First-principles data

cyclo[C(CHCH2)CHCHCHCH]* → cyclo[C(CHCH2)CCHCHCH]* + H* on the Al-terminated (100) surface of NiAl by harmonic transition-state theory on rev-vdW-DF2 (remark: this method missed its lab check on barriers) → log10 of the forward rate constant in s⁻¹ (200 °C) -6.9, log10 of the forward rate constant in s⁻¹ (300 °C) -3.4, log10 of the forward rate constant in s⁻¹ (400 °C) -0.9, log10 of the backward rate constant in s⁻¹ (300 °C, per site at unit coverages) -1.7
amorphous In-Ga-Zn oxide (In:Ga:Zn = 3:1:1), O atom (bonded to 3 In; 3.43 Å from the defect) at interstitial H (charge -1; as a hydroxyl; nearest metals Zn at 2.3 Å, In at 2.5 Å, Zn at 2.5 Å, In at 2.7 Å and In at 3.0 Å) by LAK on r2SCAN geometries (remark: such values missed their lab check; a learned potential made the glass; metals trap two of the electrons, and in HSE06 such forms are almost never as stable as charge +1) → quadrupole coupling C_Q of ¹⁷O 3.60 MHz